Simulation summary

Crystal; Symmetry; System; Method; Remark; Result
fluorinated (001) surface of monoclinic HfO2 with a bridging F coverage of 7.6 nm⁻²; -; O atom (bonded to O, and to Hf of the surface) of intact adsorbed O3, adsorbed at an areal density of 0.95/nm²; r2SCAN+rVV10; "one of several forms of this termination; the surface is metastable, as it has a lower form"; "bonded O–O distance 1.28 angstrom; d(O–Hf_surf) 2.40 angstrom; height h above the top non-H atom of the adsorbate-free slab 1.2 angstrom"
bixbyite In2O3; Ia-3; Ga on In's site next to interstitial O, charge +1, C1 symmetry; RPBE at r2SCAN's lattice; -; d(O–O) at the defect 1.378 angstrom
α-cristobalite SiO2(101) with 4.9 single silanols per nm²; -; "O atom (in F4HO2W; bonded to O and W) of the adsorbed product of the step O-WF5* + H2O2 → O-WF4(OOH)* + HF (earlier: WF6 binds at O-H and loses F as HF), coverage 0.61 per nm²"; r2SCAN+rVV10; the product may have lower forms; "bonded O–O distance 1.39 angstrom; length of the O–W bond 1.86 angstrom; height h above the top non-H atom of the adsorbate-free slab 1.4 angstrom"
hydroxylated (001) face of anatase-phase TiO2 bearing 4.7 terminal OH groups per square nanometer; -; O atom (bonded to O and 3 Ti of the surface) of adsorbed atomic O, adsorbed at an areal density of 0.78/nm²; r2SCAN+rVV10; "the real surface's full reconstruction is left out; a bond of the surface opens"; "bond distance r(O–O) to the surface 1.47 angstrom; minimum O–Ti bond distance to the substrate 2.04 angstrom; longest O–Ti bond length to the surface 2.13 angstrom; height h above the top non-H atom of the adsorbate-free slab -1.9 angstrom"